tetragonal ordered Sr₀.₅Ca₀.₅S (No. 123) / r²SCAN+rVV10 / cell volume per atom: 25.1 Å3/atom
tetragonal K₂BaNpF₈ (No. 119) / r²SCAN+U / cell volume per atom: 17.6 Å3/atom
tetragonal Zr₄TaN₄ (No. 87) / DFT (r2SCAN) / cell volume per atom: 12.9 Å3/atom
tetragonal Hf₂Pt (No. 139) / DFT (r2SCAN) / cell volume per atom: 19.2 Å3/atom
tetragonal FrBa₂Nb₃O₁₀ (No. 123) / DFT (r2SCAN) / cell volume per atom: 15.7 Å3/atom
monoclinic Na₂FeOsO₆ (No. 12) / r²SCAN+U / cell volume per atom: 11.0 Å3/atom
orthorhombic PdZn₅ (No. 59) / DFT (r2SCAN) / cell volume per atom: 13.9 Å3/atom
orthorhombic Ca₂Ag₄Zn₅ (No. 69) / DFT (r2SCAN) / cell volume per atom: 19.5 Å3/atom